Computed values

According to r2SCAN+SOC, Ag2ZnSnTe4 (I-4) (remark: doubtful: the gap is so narrow that the bands may be inverted) has an electron effective mass of 0.04 m₀.
According to r2SCAN-L, AsBiOSr4 (I4mm) has an electron effective mass of 0.27 m₀.
At the LDA level, N2OScTa (Fmm2) shows an electron effective mass of 0.58 m₀.
According to HSE06, CsMgSb (P4/nmm) has an electron effective mass of 0.28 m₀.
According to vdW-DF3-opt1, AsGe2Mg2P3 (C2) (remark: doubtful) has an electron effective mass of 0.40 m₀.
At the r2SCAN+rVV10 level, AsIn2Ni4SbTi4 (I-4) (remark: doubtful) shows an electron effective mass of 0.68 m₀.
According to r2SCAN, Ag2CdGeS2Se2 (Fmm2) has an electron effective mass of 0.10 m₀.
According to LDA, SbInO3 (Pnma) has an electron effective mass of 0.57 m₀.
At the rVV10 level, MoSe4Te4W3 (Pmm2) (remark: doubtful) shows an electron effective mass of 0.68 m₀.
According to HSE06, AgKSe4TaTl (I222) has an electron effective mass of 0.76 m₀.
According to AK13, BaInBi (P3m1) has an electron effective mass of 0.21 m₀.
According to r2SCAN, MgInAlSeS3 (P1) has an electron effective mass of 0.29 m₀.
According to HSE06, Ba3Lu2O6 (I4/mmm) has an electron effective mass of 1.12 m₀.
According to MN15-L, Ba2H2S (P-3m1) has an electron effective mass of 0.78 m₀.
According to rVV10, ordered SiSe1.5S0.5 (P2_1) has an electron effective mass of 0.59 m₀.
According to LDA, S6Sn2Te (P-31m) has an electron effective mass of 0.43 m₀.